Computed values

Na2Sr5Ca4Sn3O4 [Cmmm], (110) surface
functional: r²SCAN
remark: on (110), N next to Ca and Sr, H to O
r2SCAN dissociative adsorption energy of NH3 (adjacent fragments): -0.83 eV